At the PBEsol ΔSCF on r²SCAN+rVV10 geometries level, a V atom (in Cl2OV; bonded to O and 2 Cl, and to O of the surface) of the adsorbed product of the step O-H* + VOCl3 → O-VOCl2* + HCl on (101) surface of α-cristobalite SiO2 with a single-silanol density of 4.9 nm⁻² (coverage 0.61 per nm²) (remark: not checked against measurements; the product may have lower forms; less sure, as electrons probably drifted into a level that the hole pulls down; less sure for a transition metal in a compound) shows a V 2p3/2 core-level shift relative to V bonded to O and 3 Cl in gas-phase VOCl3 of -0.72 eV.